First-principles data

LuS(101̄0) surface (No. 194), film thickness 12.5 Å by MACE-MPA-0 (machine-learned potential) -> surface energy per unit area 0.83 J/m2
AlGa₂P₃(112̄0) surface (No. 156), film thickness 5.8 Å by PBEsol -> surface energy per unit area 0.97 J/m2
SbVTe4 (Pmn21), (100) surface, 5.4 Å film by PBEsol -> surface energy per unit area 0.31 J/m2
CoMn(112̄0) surface (No. 187), film thickness 7.3 Å by r²SCAN (remark: doubtful) -> surface energy per unit area 3.73 J/m2
CsCrCl3 (C2/m), (010) surface, 10.7 Å film by PBEsol (remark: not the ground state) -> surface energy per unit area 0.16 J/m2
C₃Mo₂W(112̄0) surface (No. 187), film thickness 5.8 Å by LDA -> surface energy per unit area 4.08 J/m2
RhCo (P-6m2), (11-20) surface, 8.0 Å film by RPBE (remark: doubtful: it includes the strain energy of another functional's geometry) -> surface energy per unit area 2.06 J/m2
rocksalt NTi(110) surface (No. 225), film thickness 10.3 Å by MACE-MPA-0 (machine-learned potential) -> surface energy per unit area 2.58 J/m2
ordered SnS₁.₅Se₀.₅(110) surface (No. 44), film thickness 5.2 Å by PBE+D3(BJ) (remark: doubtful: it includes the strain energy of another functional's geometry) -> surface energy per unit area 0.47 J/m2
Mo₂N₂RuTi(100) surface (No. 44), film thickness 6.3 Å by PBEsol -> surface energy per unit area 2.02 J/m2
HgAs2O6 (P-31m), (11-20) surface, 9.9 Å film by MACE-MPA-0 (machine-learned potential) -> surface energy per unit area 0.40 J/m2
ordered Zr₀.₂Ti₀.₈N(001) surface (No. 71), film thickness 22.9 Å by PBE -> surface energy per unit area 2.56 J/m2
ordered Ga₀.₅Al₀.₅N(112̄0) surface (No. 156), film thickness 6.3 Å by PBEsol -> surface energy per unit area 2.11 J/m2
BaHgO₂(112̄0) surface (No. 166), film thickness 6.3 Å by PBE -> surface energy per unit area 0.37 J/m2
ordered Cd₀.₅Zn₀.₅Te(110) surface (No. 122), film thickness 4.5 Å by PW91 (remark: doubtful: it includes the strain energy of another functional's geometry) -> surface energy per unit area 0.17 J/m2
CoTa₂(101) surface (No. 140), film thickness 3.9 Å by PET-OMat-S (machine-learned potential) -> surface energy per unit area 2.66 J/m2